Computed values

At the HSE06 hybrid DFT level, an added N atom (bonded to 2 H at 1.01 Å and 1 C at 1.43 Å; 0.6 Å into the amorphous SiO2 from the interface at the Si face (0001) of 4H-SiC) at a regular C-C bond with added NH (charge 0; 0.1 Å into the 4H-SiC from the interface at the Si face (0001) of 4H-SiC) in a stack of SiO2/4H-SiC (polar faces, model 4) (remark: one small model of the interface; a bond of the stack has broken; the named bond stays whole, and another breaks) shows an IAO-derived net atomic charge q(N) in the ground state of -0.62 e.